rev-vdW-DF2 gives the cyclo[C(C)CHCHCHCHCH] surface species on molybdenum (110) a closest C(ads)–Mo(surf) contact of 2.10 Å and a longest carbon-carbon bond length in the adsorbate of 1.47 Å.